Simulation summary

SnSiGe2 in P-4m2, +1.2% uniaxial strain along [001] | DFT (PBEsol) | volume: 25.9 Å³/atom
PtCo11 in Pmm2, at 10 GPa | MACE-MPA-0 (machine-learned potential) | volume: 10.9 Å³/atom
NiPtSi2 in P4mm, No. 99, +2% strain applied along the [100] axis | DFT (PBEsol) | volume: 13.0 Å³/atom
WNbS4 in P-6m2, No. 187, (0001) biaxial strain, ε = +0.8% | GFN1-xTB (tight binding) | volume: 17.0 Å³/atom